## Cu3TaS3Te (R3m)
HSE06 results
lowest optical phonon frequency at Γ (imaginary shown as negative): 75.26 cm⁻¹

## Cu2SnSiO6 (Pmm2)
r²SCAN+D3(BJ) results
remark: not the ground state; doubtful: two programs disagree under rVV10
b-axis lattice constant: 7.896 Å